- Ga-on-Al substitution close to the Al2O3/Al0.25Ga0.75N(0001) heterointerface, 2.2 Å into amorphous Al2O3 from interface 1 (Ga face, (0001), of Al0.25Ga0.75N), site bonded to 5 O: hybrid DFT (HSE06) (remark: one site in one model; shallow levels aren't counted) sole stable charge state within the Al0.25Ga0.75N band gap 0.00 e